Calculated properties

Crystal & System & Method & Valence band maximum below the vacuum level [eV] \\
\hline
cubic diamond (carbon) & (111) surface, hydrogen-terminated film, 4.1 Å thick & PBE+D2 & 4.06 \\